Calculations on a N substitutional complexed with a Sn substitutional in c-Si (charge 0, spin 1/2, about C3v symmetry, nucleus: Si with 4 Si at 2.35 to 2.36 Å, 6.0 Å from the atom with the most spin, mean of 3 alike) with DFT-HSE06 yield a net spin on the atom (in its Voronoi cell) of 0.016 electrons, a net s spin on the atom (in its PAW sphere) of 0.002 electrons and a net p spin on the atom (in its PAW sphere) of 0.004 electrons.
With PBEsol on HSE06 geometries, we obtain for a C self-interstitial in 3C-SiC (3C polytype, charge 0, spin 1, about D2d symmetry, nucleus: Si with 4 C at 1.85 to 1.89 Å, 4.37 Å from the atom with the most spin, mean of 8 alike) (remark: not a gapped ground state in this method) a net spin on the atom (in its Voronoi cell) of 0.012 electrons.
With DD-PBE0 on HSE06 geometries, we obtain for a H interstitial defect in monoclinic HfO₂ (charge 0, spin 1/2, about C1 symmetry, nucleus: Hf with 7 O at 2.04 to 2.25 Å, 4.29 Å from the atom with the most spin) (remark: this charge is never the stable one) a net spin on the atom (in its Voronoi cell) of 0.006 electrons.
With DD-PBE0 on HSE06 geometries, we obtain for a Ge dopant on a Si site complexed with a P dopant on a Si site in alpha-quartz SiO₂ (No. 154) (charge 0, spin 1/2, about C1 symmetry, nucleus: Si with 4 O at 1.60 to 1.62 Å, 3.15 Å from the atom with the most spin) (remark: this charge is never the stable one) a net spin on the atom (in its Voronoi cell) of 0.004 electrons.
Calculations on Al on Si's site next to interstitial O in beta-Si3N4 (P63/m) (charge +1, spin 1, about C1 symmetry, nucleus: Si with 4 N at 1.71 to 1.77 Å, 1.77 Å from the atom with the most spin) with PBEsol on HSE06 geometries yield a net spin on the atom (in its Voronoi cell) of 0.002 electrons.